First-principles data

| Crystal | Symmetry | Theory | Calculated min. direct gap [eV] | Median energy of optical transitions [eV] |
|---|---|---|---|---|
| Zn<sub>7</sub>HgS<sub>6</sub>Se<sub>2</sub> | P3m1, #156 | SOGGA11-X | 3.929 | 9.068 |